Calculated properties

formula & case & method & remark & transition level above valence band of amorphous Si3N4 (-1/-2) [eV] \\
\hline
a Si dangling bond (backed by three N) with Sb in place of the Si near the interface of SiO2 on Si3N4 & 2.0 Å into the amorphous Si3N4 from interface 1 & r2SCAN & one site in one model; a metastable level in HSE06; the defect moves or rebonds away from this site; the same calculation in HSE06 missed its lab check & 2.39 \\